Simulation summary

r²SCAN run on MnP-type NiSi (space group Pnma, orthorhombic), isolated Pt impurity (remark: it replaces Ni) finished: E_sol at the solubility limit = 0.16 eV, volume change ΔV = 6.6 Å³ per solute atom
HSE run on MnInF3 (space group P-1, triclinic), (100) facet, outermost layer In, subsurface F, from the bulk band edges finished: electron affinity (EA) = 2.99 eV